formula  symmetry  case  method  remark  formation enthalpy [eV]
Ga2AlN3  Pm  neutral N vacancy (site 4 of 6), 48-atom cell, from the pure elements  r²SCAN+D3(BJ)  doubtful: it includes the strain energy of another functional's geometry  5.86
TiNi2Te3  P21/m  neutral antisite titanium on the tellurium sublattice (next to 2 Ni and 2 Ti), 24-atom cell, from the pure elements  r²SCAN+rVV10  -  2.77
RbNaPtF6  P312  neutral F vacancy, 27-atom cell, from the pure elements  MS-B86bl  doubtful: it includes the strain energy of another functional's geometry  3.26
Cd2Zn5S7  R3m  neutral cadmium vacancy (site 1 of 2), 42-atom cell, from the pure elements  DFT (r2SCAN)  -  4.00
Ca2RhPt3Sn4  P-4m2  neutral antisite platinum on the tin sublattice (site 2 of 3), 30-atom cell, from the pure elements  hybrid DFT (HSE06)  doubtful: it includes the strain energy of another functional's geometry  0.51
Sn3PtS4Se4  Pm  neutral interstitial oxygen, 24-atom cell, from the pure elements  SCAN+rVV10  doubtful: it includes the strain energy of another functional's geometry  -1.26
Zr2CuP  Amm2  neutral P vacancy, 28-atom cell, from the pure elements  MACE-MPA-0 (machine-learned potential)  -  4.16
CdZn4SSe4  I-4m2  neutral interstitial hydrogen, 30-atom cell, from the pure elements  DFT (PBEsol)  -  2.16